With r2SCAN, we obtain for an O atom (bonded to 4 Zn; 3.52 Å from the defect) at interstitial H (charge +1; as a hydroxyl; nearest metals Zn at 2.3 Å, Ga at 2.4 Å, Zn at 2.8 Å, In at 3.0 Å and Ga at 3.1 Å) in InGaZnO4 in the amorphous state (remark: not checked against measurements; a learned potential made the glass; the structure isn't a minimum in HSE06; includes a lasting rearrangement of the glass; without the cell's charged background, about 0.2 eV higher per unit of positive charge; with the core hole its sign may differ) an O 1s binding energy shift in the initial-state approximation, relative to the O mean in the pristine film of -0.01 eV and an initial-state chemical shift of the O 1s XPS binding energy from the same atom's defect-free value of 0.21 eV.